Relaxed structures from a DFT study of an O vacancy holding one H in amorphous In-Al oxide (In:Al = 2:1)

They can include metastable forms and reference structures, such as a clean host or a free molecule. Learned potentials proposed many of the starting structures, and made any amorphous part.

A periodic cell (Al20In40O90), relaxed in r2SCAN:
150
Lattice="12.4821 0 0 0 12.4821 0 0 0 12.4821" pbc="T T T"
Al 12.428 1.104 0.012
O 5.061 6.836 0.185
In 10.309 11.56 0.283
In 0.604 4.157 0.407
O 3.071 8.387 0.408
O 0.486 9.106 0.507
O 8.165 11.705 0.47
O 7.55 5.703 0.63
In 4.673 11.639 0.586
O 5.187 4.004 0.762
O 5.441 9.669 0.835
In 1.555 10.872 0.769
O 7.507 2.253 0.995
Al 5.779 2.391 1.045
O 10.289 7.466 0.955
O 12.344 12.076 1.037
O 12.109 2.412 1.115
O 2.403 3.244 1.081
In 8.192 7.6 1.093
Al 11.29 8.951 1.08
O 9.896 0.974 1.297
In 8.735 4.145 1.411
O 12.413 5.488 1.801
O 3.144 11.425 1.95
In 3.562 7.292 2.106
O 10.688 10.377 2.126
In 7.994 0.479 2.17
Al 11.036 1.995 2.415
Al 11.075 6.524 2.353
O 5.005 1.937 2.54
O 8.01 9.023 2.515
In 3.86 3.713 2.567
O 11.951 8.092 2.65
O 6.018 11.898 2.551
O 9.546 5.621 2.673
O 2.806 5.497 2.788
O 9.578 2.914 2.908
O 5.46 7.514 2.933
In 6.08 9.631 2.956
O 0.86 10.57 3.174
Al 11.787 11.465 3.155
O 11.605 0.693 3.464
O 5.893 4.537 3.531
Al 0.766 8.836 3.534
In 0.915 4.941 3.612
O 2.494 8.432 3.62
O 12.064 3.278 3.695
Al 5.495 0.632 3.795
In 9.323 9.957 3.845
O 8.66 11.929 3.789
In 2.978 10.944 3.921
O 7.035 1.745 4.039
Al 5.79 6.226 4.061
O 11.551 6.052 4.228
O 3.811 0.354 4.311
In 10.175 4.366 4.338
O 3.108 3.1 4.528
Al 6.798 3.41 4.574
O 4.753 9.9 4.618
O 11.063 10.819 4.741
O 9.769 8.115 4.933
O 7.238 6.449 4.984
O 7.4 9.343 5.056
Al 2.938 1.51 5.247
In 12.064 1.837 5.215
O 4.455 6.369 5.223
O 0.168 8.534 5.185
Al 11.307 7.41 5.321
O 8.356 3.917 5.364
In 8.324 0.587 5.464
Al 8.146 7.831 5.526
O 6.13 0.01 5.585
O 1.338 0.871 5.602
O 1.586 5.206 5.553
In 3.741 8.3 5.651
In 3.638 4.607 5.904
O 2.267 10.499 5.855
O 5.787 3.528 6.069
O 10.386 1.074 6.18
O 11.214 3.72 6.251
In 6.467 10.58 6.413
Al 1.064 9.332 6.456
In 10.731 11.425 6.683
In 7.254 5.193 6.792
O 8.568 11.347 6.778
O 3.63 1.263 6.891
O 11.34 6.676 6.918
In 0.205 5.084 7.001
O 2.079 8.039 7.033
In 5.787 1.588 7.181
O 8.225 7.318 7.203
O 7.945 1.588 7.316
In 2.019 12.046 7.301
In 9.61 2.859 7.431
O 0.128 10.453 7.444
O 4.694 8.712 7.522
O 3.197 4.181 7.824
O 5.816 5.982 8.048
O 8.616 4.577 8.245
In 9.912 6.763 8.437
O 6.818 9.883 8.392
O 1.218 1.125 8.476
O 6.035 12.381 8.542
In 6.544 7.838 8.618
In 2.979 2.297 8.686
O 10.517 11.957 8.678
In 8.31 12.138 8.802
In 3.114 8.167 8.884
O 2.997 11.069 8.944
O 5.27 2.647 8.982
O 10.905 2.65 9.05
O 0.555 4.761 8.983
O 10.622 8.648 9.119
In 4.767 4.729 9.326
In 5.036 10.628 9.362
In 11.893 0.815 9.499
In 12.218 9.861 9.51
O 3.217 6.249 9.675
Al 11.632 4.036 9.905
O 10.513 5.402 9.948
O 8.245 7.122 9.881
O 1.313 8.531 9.925
Al 1.937 5.106 10.078
O 3.545 0.887 10.188
O 0.553 11.559 10.218
O 7.888 1.23 10.298
In 5.78 1.078 10.353
O 2.98 3.692 10.424
In 8.41 4.992 10.393
O 4.783 8.721 10.365
O 8.465 10.832 10.419
Al 2.291 12.035 10.465
In 9.241 8.906 10.629
O 6.318 4.867 10.794
O 0.046 3.211 11.138
O 5.858 11.445 11.224
O 10.99 0.733 11.423
O 1.237 5.737 11.581
O 1.506 0.835 11.75
In 1.438 7.739 11.809
Al 7.36 10.664 11.805
O 3.018 11.057 11.754
In 9.105 1.722 11.855
In 3.044 2.206 11.916
O 9.287 3.775 11.896
O 10.694 9.698 11.95
O 7.659 8.905 12.024
Al 4.732 8.477 12.158
O 4.994 1.311 12.378
Al 5.933 5.38 12.443

A periodic cell (Al20HIn40O89, charge +1), relaxed in r2SCAN:
150
Lattice="12.4821 0 0 0 12.4821 0 0 0 12.4821" pbc="T T T"
O 5.016 6.787 0.18
In 10.309 11.516 0.293
O 3.229 8.55 0.426
In 0.645 4.139 0.463
In 4.663 11.668 0.515
O 7.514 5.614 0.596
O 0.602 9.017 0.612
In 1.583 10.852 0.588
O 8.191 11.511 0.601
O 5.152 3.954 0.746
O 5.677 9.748 0.659
O 12.022 2.392 0.865
O 10.347 7.461 0.897
O 12.386 12.033 0.888
O 7.506 2.197 1.001
Al 5.782 2.361 1.073
O 2.372 3.098 1.105
Al 11.364 8.933 1.108
O 9.899 0.942 1.226
In 8.27 7.404 1.294
In 8.713 4.074 1.353
O 12.368 5.46 1.806
O 3.149 11.324 1.863
In 3.566 7.216 2.017
In 8.024 0.44 2.177
O 10.739 10.372 2.157
Al 11.101 1.987 2.314
Al 11.051 6.5 2.326
In 3.813 3.661 2.539
O 4.996 1.9 2.557
O 9.443 5.677 2.577
O 8.029 8.909 2.641
O 6.025 11.859 2.574
O 2.772 5.455 2.71
O 11.902 8.068 2.692
O 9.637 2.917 2.828
O 5.444 7.532 2.881
In 6.125 9.646 2.937
O 0.859 10.541 3.231
Al 11.781 11.413 3.281
O 11.632 0.667 3.394
O 12.158 3.224 3.531
O 5.902 4.53 3.501
Al 0.755 8.794 3.523
In 0.874 4.95 3.62
O 2.467 8.331 3.579
Al 5.483 0.596 3.804
O 8.719 11.926 3.818
In 9.352 9.948 3.862
In 2.917 10.921 3.853
Al 5.797 6.228 3.998
O 6.987 1.689 4.127
O 11.444 6.01 4.192
O 3.782 0.292 4.305
In 10.085 4.346 4.305
O 3.034 3.04 4.476
O 4.678 9.851 4.518
Al 6.759 3.388 4.58
O 11.082 10.758 4.83
O 7.163 6.595 4.997
O 9.726 8.14 4.995
In 12.089 1.886 5.123
Al 2.911 1.469 5.228
O 4.45 6.298 5.153
O 0.186 8.428 5.177
O 7.356 9.491 5.156
O 8.236 4.068 5.33
Al 11.25 7.371 5.291
O 1.657 5.289 5.481
In 3.632 8.172 5.458
In 8.226 0.331 5.582
O 1.312 0.845 5.646
Al 8.082 7.957 5.579
O 6.073 12.365 5.647
In 3.657 4.513 5.825
O 2.238 10.367 5.844
O 10.965 3.486 6.033
O 10.495 0.788 6.055
O 5.71 3.554 6.052
In 5.903 10.368 6.367
Al 1.044 9.219 6.476
In 7.093 5.329 6.756
O 3.633 1.25 6.86
O 11.392 6.716 6.914
In 10.861 11.229 6.865
H 10.519 1.077 6.98
O 1.976 7.82 7.076
O 8.785 11.326 7.081
In 5.804 1.61 7.169
O 7.961 1.673 7.158
In 0.867 5.948 7.198
In 2.071 11.992 7.244
O 8.186 7.421 7.25
O 4.545 8.808 7.256
In 9.464 3.104 7.433
O 0.147 10.219 7.575
O 3.146 4.177 7.75
O 5.708 6.166 8.077
O 8.431 4.702 8.234
In 9.907 6.797 8.396
O 6.593 9.96 8.396
O 5.94 12.442 8.576
O 1.389 0.849 8.74
In 3.006 2.295 8.662
In 6.628 7.908 8.773
O 5.306 2.72 8.929
O 10.948 2.683 8.927
O 0.572 5.04 8.942
In 3.232 8.092 8.858
O 2.942 11.014 8.896
In 7.962 11.769 8.941
In 11.718 0.542 9.227
O 10.644 8.606 9.232
In 4.695 4.781 9.297
In 4.888 10.758 9.55
Al 11.674 4.122 9.706
O 3.097 6.186 9.655
In 12.321 9.678 9.685
O 10.45 5.382 9.854
O 8.262 7.12 9.917
O 1.462 8.447 9.962
O 3.641 0.897 10.151
O 7.91 1.092 10.257
Al 1.804 4.978 10.283
O 4.875 8.672 10.329
Al 2.173 12.192 10.302
In 5.809 1.186 10.352
O 3.049 3.671 10.397
In 8.367 5.013 10.399
O 0.482 11.446 10.354
O 8.423 10.597 10.561
O 6.269 4.873 10.759
O 0.358 3.704 10.94
In 9.347 8.734 10.855
O 5.946 11.466 11.237
O 10.975 0.702 11.263
O 1.469 0.962 11.564
O 3.04 11.193 11.604
In 9.146 1.689 11.767
O 9.255 3.736 11.833
In 3.08 2.202 11.888
O 1.594 5.749 11.885
In 1.63 7.734 11.864
O 10.857 9.688 11.963
Al 7.274 10.438 12.024
Al 4.86 8.451 12.145
O 7.751 8.685 12.187
Al 12.411 1.002 12.348
O 5.011 1.302 12.383
Al 5.895 5.326 12.42

A periodic cell (Al20HIn40O89, charge +1), relaxed in HSE06:
150
Lattice="12.4821 0 0 0 12.4821 0 0 0 12.4821" pbc="T T T"
O 5.024 6.779 0.196
In 10.321 11.528 0.347
In 0.644 4.148 0.43
O 3.227 8.511 0.429
In 4.636 11.657 0.499
O 0.594 9.04 0.585
In 1.564 10.873 0.601
O 8.194 11.504 0.584
O 5.169 3.946 0.749
O 7.504 5.618 0.664
O 5.657 9.74 0.663
O 12.023 2.4 0.845
O 10.349 7.47 0.917
O 12.384 12.054 0.851
O 7.502 2.182 1.021
Al 5.78 2.348 1.075
O 2.381 3.131 1.075
Al 11.366 8.943 1.129
O 9.892 0.947 1.215
In 8.719 4.071 1.341
In 8.282 7.409 1.319
O 12.377 5.443 1.798
O 3.146 11.292 1.867
In 3.565 7.203 2.022
In 8.014 0.419 2.161
O 10.742 10.373 2.204
Al 11.123 1.988 2.306
Al 11.069 6.492 2.32
O 4.981 1.897 2.55
In 3.816 3.663 2.526
O 9.466 5.668 2.566
O 6.025 11.858 2.576
O 2.769 5.451 2.714
O 11.937 8.055 2.678
O 7.998 8.913 2.661
O 9.667 2.934 2.8
O 5.414 7.53 2.912
In 6.093 9.642 2.904
O 0.847 10.553 3.26
Al 11.757 11.4 3.349
O 11.627 0.657 3.393
O 12.193 3.199 3.517
O 5.866 4.536 3.529
Al 0.763 8.802 3.523
In 0.871 4.937 3.612
O 2.469 8.34 3.583
Al 5.48 0.601 3.797
O 8.704 11.94 3.821
In 9.312 9.955 3.891
In 2.915 10.93 3.86
Al 5.77 6.229 4.03
O 6.953 1.696 4.15
O 11.452 6.005 4.185
O 3.784 0.29 4.309
In 10.066 4.353 4.284
O 3.074 3.041 4.472
O 4.681 9.851 4.507
Al 6.738 3.394 4.595
O 11.041 10.759 4.875
O 7.12 6.609 5.047
O 9.715 8.12 4.964
In 12.09 1.892 5.112
Al 2.925 1.481 5.227
O 4.418 6.3 5.175
O 0.184 8.432 5.165
O 7.388 9.489 5.207
O 8.221 4.094 5.3
Al 11.247 7.378 5.267
In 3.627 8.178 5.443
O 1.632 5.228 5.489
In 8.211 0.324 5.591
Al 8.091 7.943 5.601
O 1.323 0.885 5.653
O 6.074 12.348 5.67
In 3.649 4.506 5.829
O 2.217 10.405 5.85
O 10.94 3.489 5.993
O 10.5 0.813 6.054
O 5.716 3.568 6.08
In 5.896 10.351 6.355
Al 1.041 9.228 6.462
In 7.082 5.313 6.768
O 3.649 1.253 6.859
O 11.389 6.743 6.899
In 10.866 11.273 6.899
H 10.555 1.093 6.976
O 7.957 1.692 7.126
O 1.966 7.82 7.056
O 8.797 11.361 7.115
In 5.818 1.612 7.186
In 0.844 5.972 7.162
O 4.493 8.839 7.232
In 2.121 12.028 7.24
O 8.236 7.404 7.269
In 9.469 3.102 7.41
O 0.106 10.168 7.563
O 3.206 4.157 7.756
O 5.739 6.185 8.111
O 8.373 4.626 8.236
In 9.953 6.841 8.416
O 6.57 9.928 8.375
O 5.945 12.43 8.591
O 1.408 0.863 8.723
In 3.026 2.299 8.669
In 6.687 7.899 8.799
In 3.257 8.054 8.833
O 10.978 2.676 8.869
O 0.591 5.041 8.897
O 2.965 11.056 8.899
O 5.325 2.705 8.953
In 7.946 11.752 8.954
In 11.742 0.545 9.211
In 4.715 4.775 9.306
O 10.702 8.577 9.331
In 4.896 10.73 9.538
Al 11.695 4.115 9.65
O 3.115 6.171 9.636
In 12.383 9.678 9.641
O 10.444 5.346 9.781
O 8.305 7.118 9.933
O 1.518 8.464 9.956
O 3.641 0.913 10.163
O 7.899 1.05 10.285
Al 1.807 4.984 10.257
O 4.875 8.665 10.334
O 0.484 11.455 10.32
Al 2.175 12.206 10.296
In 5.803 1.163 10.361
O 3.05 3.676 10.395
In 8.366 4.993 10.351
O 8.365 10.537 10.535
O 6.284 4.896 10.772
O 0.354 3.725 10.91
In 9.361 8.738 10.901
O 10.97 0.722 11.234
O 5.92 11.441 11.241
O 1.458 0.991 11.536
O 3.004 11.216 11.624
In 9.147 1.683 11.759
O 9.203 3.728 11.815
O 1.557 5.774 11.842
In 3.077 2.208 11.879
In 1.626 7.75 11.856
O 10.813 9.711 12.029
Al 7.265 10.422 12.023
Al 4.854 8.433 12.146
O 7.752 8.674 12.214
Al 12.4 1.018 12.315
O 5.004 1.293 12.385
Al 5.914 5.327 12.438

A periodic cell (Al20HIn40O89, charge +1), relaxed in r2SCAN:
150
Lattice="12.4821 0 0 0 12.4821 0 0 0 12.4821" pbc="T T T"
In 10.212 11.483 0.148
O 4.935 6.766 0.166
O 3.208 8.592 0.431
In 0.693 4.138 0.516
In 4.67 11.648 0.477
O 0.591 8.978 0.579
O 5.678 9.725 0.638
O 8.157 11.423 0.635
O 5.108 3.922 0.69
O 7.402 5.578 0.74
In 1.638 10.762 0.708
O 10.349 7.435 0.826
O 7.503 2.193 0.989
Al 5.777 2.353 1.048
O 12.073 2.368 0.951
Al 11.356 8.899 1.033
O 12.414 12.002 1.016
O 2.384 3.035 1.11
O 9.926 0.894 1.179
In 8.272 7.339 1.344
In 8.703 4.088 1.388
O 12.32 5.365 1.874
O 3.228 11.3 1.895
In 3.497 7.203 2.001
O 10.706 10.347 2.008
In 8.05 0.441 2.142
Al 11.035 6.468 2.321
Al 11.141 2.024 2.409
O 4.987 1.91 2.533
In 3.814 3.697 2.514
O 9.419 5.718 2.569
O 6.05 11.843 2.567
O 2.679 5.442 2.681
O 11.863 8.048 2.67
O 8.002 8.881 2.651
O 9.639 2.902 2.813
O 5.369 7.567 2.859
In 6.1 9.648 2.944
Al 11.834 11.463 2.982
O 0.884 10.513 3.11
O 11.58 0.653 3.458
O 5.757 4.56 3.475
Al 0.714 8.783 3.509
O 2.423 8.318 3.58
Al 5.466 0.597 3.742
O 12.116 3.148 3.738
In 0.838 4.864 3.697
In 9.38 9.969 3.729
O 8.767 11.975 3.826
In 2.886 10.94 3.889
Al 5.747 6.27 3.973
O 6.941 1.672 4.11
O 11.388 5.959 4.229
O 3.792 0.3 4.279
O 3.027 3.084 4.449
In 10.065 4.25 4.371
Al 6.66 3.385 4.497
O 4.623 9.843 4.536
O 11.14 10.763 4.601
O 7.114 6.719 4.941
O 9.732 8.216 4.99
O 8.106 4.17 5.078
O 4.414 6.316 5.145
O 7.34 9.605 5.11
Al 2.936 1.507 5.179
O 0.159 8.426 5.16
In 11.987 1.646 5.342
Al 11.222 7.361 5.283
O 1.381 0.799 5.549
O 1.643 5.273 5.538
Al 8.062 8.063 5.533
In 3.572 8.163 5.456
In 8.115 0.301 5.562
O 6.03 12.342 5.659
In 3.668 4.52 5.835
O 2.143 10.396 5.867
O 10.606 3.034 6.017
O 5.685 3.533 6.018
In 5.833 10.346 6.349
Al 0.974 9.217 6.492
In 7.162 5.357 6.614
In 10.87 11.104 6.601
O 3.651 1.309 6.824
O 11.416 6.72 6.903
O 7.937 1.659 7.095
O 1.957 7.853 7.087
O 8.903 11.426 7.104
O 11.502 0.492 7.183
In 5.801 1.616 7.153
In 0.879 5.99 7.244
O 8.166 7.601 7.212
In 2.068 12.079 7.207
O 4.514 8.806 7.254
O 12.41 10.085 7.558
In 9.435 2.963 7.739
O 3.203 4.239 7.784
O 8.757 4.947 7.842
O 5.788 6.113 8.009
In 9.867 6.771 8.326
O 6.582 9.957 8.368
O 5.957 12.444 8.576
O 1.522 0.974 8.715
In 3.128 2.346 8.676
In 6.649 7.882 8.725
O 5.353 2.713 8.944
In 3.211 8.134 8.867
O 2.932 11.06 8.86
O 0.623 5.136 9.024
In 7.94 11.656 8.967
O 11.101 2.772 9.054
In 11.977 0.881 9.249
O 10.592 8.543 9.249
In 4.746 4.826 9.299
H 8.392 3.128 9.512
In 4.877 10.761 9.518
O 3.134 6.239 9.705
In 12.211 9.681 9.722
Al 11.731 4.253 9.812
O 10.458 5.434 9.891
O 8.216 7.024 9.883
O 1.435 8.535 9.953
O 0.408 11.554 10.041
O 3.666 0.886 10.182
In 8.39 4.853 10.263
Al 1.875 5.002 10.342
O 4.842 8.695 10.327
Al 2.166 12.199 10.276
O 7.957 0.892 10.358
In 5.863 1.164 10.361
O 3.107 3.689 10.425
O 8.44 10.486 10.585
O 6.277 4.914 10.761
In 9.33 8.568 10.886
O 0.43 3.749 10.995
O 11.015 0.687 11.241
O 5.943 11.411 11.213
O 1.399 0.952 11.527
O 2.948 11.195 11.614
In 9.199 1.775 11.736
In 1.658 7.744 11.811
O 10.909 9.68 11.848
In 3.072 2.167 11.878
O 9.355 3.794 11.93
O 1.666 5.766 11.956
Al 7.255 10.355 12.036
Al 4.835 8.437 12.141
O 7.748 8.605 12.219
Al 12.397 0.965 12.435
O 5.029 1.261 12.376
Al 5.863 5.324 12.417

A periodic cell (Al20HIn40O89, charge +1), relaxed in HSE06:
150
Lattice="12.4821 0 0 0 12.4821 0 0 0 12.4821" pbc="T T T"
O 4.961 6.754 0.171
In 10.273 11.501 0.217
O 3.212 8.546 0.433
In 4.632 11.629 0.449
In 0.694 4.152 0.486
O 0.59 9.008 0.579
O 5.659 9.716 0.638
O 8.189 11.407 0.591
O 5.132 3.916 0.698
In 1.595 10.81 0.703
O 7.411 5.572 0.778
O 10.355 7.446 0.844
O 12.087 2.374 0.941
O 12.389 12.02 0.931
O 7.494 2.171 1.027
Al 5.771 2.337 1.05
O 2.396 3.077 1.079
Al 11.358 8.91 1.059
O 9.918 0.903 1.164
In 8.709 4.071 1.384
In 8.285 7.333 1.358
O 12.335 5.356 1.868
O 3.206 11.273 1.887
In 3.5 7.189 2.005
In 8.04 0.397 2.101
O 10.709 10.345 2.073
Al 11.049 6.458 2.311
Al 11.176 2.022 2.41
O 4.956 1.903 2.517
In 3.819 3.703 2.504
O 9.439 5.706 2.552
O 7.962 8.882 2.649
O 6.05 11.841 2.561
O 2.681 5.442 2.691
O 11.891 8.031 2.662
O 9.682 2.916 2.795
O 5.345 7.554 2.887
In 6.06 9.635 2.9
Al 11.778 11.424 3.12
O 0.854 10.529 3.152
O 11.582 0.641 3.473
O 5.726 4.566 3.507
Al 0.718 8.785 3.507
O 2.421 8.329 3.58
Al 5.451 0.605 3.717
O 12.159 3.123 3.727
In 0.836 4.858 3.692
In 9.308 9.966 3.762
O 8.739 11.989 3.818
In 2.879 10.941 3.885
Al 5.721 6.269 4.014
O 6.877 1.682 4.153
O 11.393 5.944 4.223
O 3.791 0.289 4.282
In 10.055 4.251 4.354
O 3.083 3.084 4.452
Al 6.642 3.398 4.521
O 4.62 9.842 4.512
O 11.061 10.753 4.668
O 9.709 8.176 4.941
O 8.102 4.189 5.05
O 7.067 6.722 5.013
O 0.147 8.429 5.148
O 7.368 9.595 5.141
Al 2.963 1.517 5.18
O 4.375 6.323 5.166
In 12.01 1.667 5.344
Al 11.21 7.36 5.257
In 3.554 8.173 5.443
In 8.081 0.299 5.557
O 1.405 0.843 5.569
O 1.614 5.213 5.553
Al 8.067 8.045 5.562
O 6.027 12.315 5.701
In 3.659 4.52 5.844
O 2.109 10.431 5.87
O 10.613 3.044 5.988
O 5.708 3.576 6.063
In 5.826 10.321 6.331
Al 0.956 9.23 6.481
In 7.146 5.323 6.633
In 10.851 11.132 6.653
O 3.682 1.317 6.824
O 11.392 6.731 6.883
O 7.943 1.693 7.053
O 1.93 7.858 7.073
O 8.897 11.47 7.131
O 11.521 0.505 7.172
In 5.824 1.62 7.173
In 0.841 6.014 7.21
O 8.226 7.639 7.244
O 4.448 8.844 7.223
In 2.135 12.114 7.2
O 12.352 10.037 7.548
In 9.454 2.977 7.711
O 3.262 4.223 7.792
O 8.754 4.95 7.835
O 5.827 6.138 8.048
In 9.886 6.772 8.347
O 6.545 9.931 8.343
O 5.962 12.438 8.595
O 1.546 0.99 8.699
In 3.154 2.354 8.685
In 6.72 7.882 8.752
In 3.225 8.107 8.847
O 2.958 11.102 8.859
O 5.372 2.701 8.963
O 11.139 2.784 8.993
O 0.643 5.144 8.987
In 7.915 11.641 8.97
In 12.006 0.903 9.225
In 4.771 4.829 9.309
O 10.657 8.487 9.34
H 8.431 3.106 9.489
In 4.885 10.737 9.509
O 3.157 6.232 9.685
In 12.251 9.681 9.693
Al 11.757 4.252 9.771
O 10.467 5.403 9.869
O 8.254 7.015 9.907
O 1.477 8.557 9.954
O 0.411 11.563 10
O 3.668 0.905 10.191
In 8.405 4.832 10.247
Al 1.886 5.017 10.317
O 4.832 8.691 10.329
Al 2.17 12.217 10.262
O 7.942 0.865 10.375
In 5.858 1.146 10.371
O 3.116 3.702 10.424
O 8.359 10.402 10.526
O 6.304 4.909 10.768
In 9.348 8.569 10.924
O 0.437 3.762 10.971
O 11.019 0.727 11.201
O 5.919 11.39 11.219
O 1.399 0.984 11.493
O 2.912 11.215 11.624
In 9.201 1.754 11.718
In 1.645 7.77 11.813
In 3.073 2.181 11.867
O 9.308 3.766 11.922
O 1.63 5.797 11.914
O 10.877 9.7 11.901
Al 7.255 10.335 12.021
Al 4.833 8.414 12.136
O 7.755 8.591 12.24
Al 12.392 0.998 12.387
O 5.02 1.249 12.377
Al 5.892 5.316 12.427

A periodic cell (Al20HIn40O89, charge +1), relaxed in r2SCAN:
150
Lattice="12.4821 0 0 0 12.4821 0 0 0 12.4821" pbc="T T T"
O 5.005 6.773 0.166
In 0.658 4.154 0.447
O 3.224 8.545 0.433
O 0.556 9.084 0.518
In 1.572 10.9 0.509
O 8.199 11.571 0.509
In 10.36 11.596 0.524
In 4.666 11.656 0.506
O 7.48 5.622 0.637
O 5.129 3.94 0.715
O 5.689 9.728 0.652
O 10.328 7.505 0.814
O 12.007 2.422 0.871
O 12.419 12.095 0.914
O 7.488 2.199 0.993
Al 5.764 2.354 1.054
O 2.366 3.088 1.087
Al 11.35 8.986 1.115
O 9.864 1.003 1.294
In 8.717 4.099 1.336
In 8.233 7.394 1.379
O 12.34 5.439 1.792
O 3.124 11.316 1.825
In 3.598 7.204 2.019
In 7.967 0.445 2.176
Al 11.054 6.517 2.286
O 10.776 10.387 2.273
Al 11.123 2.042 2.355
O 4.982 1.896 2.543
In 3.799 3.658 2.525
O 9.423 5.764 2.549
O 5.987 11.851 2.543
O 11.934 8.065 2.619
O 8.071 9.009 2.602
O 2.75 5.451 2.672
O 9.657 3.008 2.821
O 5.506 7.516 2.864
In 6.145 9.642 2.972
O 0.85 10.55 3.273
O 11.61 0.688 3.416
Al 11.794 11.44 3.414
O 5.872 4.53 3.483
O 2.474 8.333 3.547
Al 0.765 8.796 3.493
O 12.156 3.212 3.563
In 0.862 4.932 3.615
Al 5.45 0.579 3.799
In 2.914 10.917 3.824
O 8.639 11.9 3.798
Al 5.81 6.222 4.017
In 9.348 9.978 3.974
O 6.973 1.67 4.089
O 11.445 6.042 4.165
O 3.735 0.304 4.282
In 10.088 4.387 4.338
O 2.996 3.049 4.457
Al 6.735 3.371 4.534
O 4.674 9.849 4.505
O 7.188 6.528 5.025
O 9.719 8.124 4.976
O 11.059 10.865 4.952
O 4.438 6.322 5.13
O 0.166 8.457 5.134
Al 2.838 1.473 5.203
In 11.968 1.901 5.204
O 7.332 9.415 5.163
O 8.23 3.987 5.28
Al 11.255 7.385 5.287
O 1.682 5.346 5.443
In 3.599 8.188 5.459
In 8.254 0.4 5.554
O 1.242 0.848 5.65
Al 8.093 7.9 5.602
O 6.049 12.35 5.605
In 3.663 4.52 5.795
O 2.254 10.347 5.82
O 5.697 3.527 6.014
O 10.287 1.061 6.136
O 11.043 3.67 6.084
Al 1.01 9.246 6.448
In 5.909 10.362 6.363
O 3.578 1.259 6.831
In 7.182 5.208 6.777
O 11.433 6.786 6.922
In 10.838 11.587 6.93
O 8.753 11.292 6.998
In 5.732 1.586 7.125
O 1.949 7.84 7.056
In 0.873 5.927 7.174
In 2.017 11.974 7.224
O 7.849 1.558 7.272
O 8.257 7.362 7.267
O 4.559 8.793 7.25
In 9.589 2.82 7.374
O 0.169 10.298 7.544
O 3.141 4.185 7.719
O 5.799 6.114 8.069
O 8.514 4.488 8.194
In 9.978 6.777 8.419
O 6.613 9.945 8.409
In 2.984 2.305 8.64
O 5.835 12.409 8.555
O 1.382 0.844 8.747
In 6.685 7.88 8.76
In 3.239 8.078 8.828
In 7.885 11.879 8.772
O 5.287 2.707 8.902
O 0.582 5.042 8.932
O 2.929 11.028 8.875
O 11.014 2.636 8.968
In 11.735 0.581 9.264
In 4.709 4.77 9.272
O 10.75 8.482 9.43
O 3.119 6.178 9.624
In 12.381 9.698 9.591
In 4.865 10.715 9.553
Al 11.701 4.103 9.7
O 10.467 5.348 9.865
O 8.297 7.057 9.927
O 1.506 8.464 9.948
O 3.628 0.918 10.14
O 7.893 1.021 10.257
In 5.784 1.174 10.322
In 8.367 4.904 10.295
Al 1.82 4.99 10.266
O 4.876 8.648 10.325
Al 2.179 12.2 10.272
O 3.059 3.68 10.379
O 8.497 10.561 10.428
O 0.493 11.434 10.39
O 6.28 4.845 10.749
H 9.289 11.021 10.735
O 0.391 3.693 10.932
In 9.465 8.481 11.049
O 5.985 11.408 11.212
O 10.952 0.7 11.297
O 1.467 0.958 11.56
O 3.077 11.195 11.562
In 9.102 1.656 11.793
O 9.212 3.705 11.815
In 3.08 2.208 11.868
O 1.585 5.772 11.859
In 1.623 7.757 11.856
Al 4.842 8.436 12.134
O 10.722 9.812 12.062
Al 7.241 10.396 12.084
O 7.763 8.679 12.181
Al 12.41 1.043 12.349
O 5.016 1.278 12.363
Al 5.894 5.314 12.404
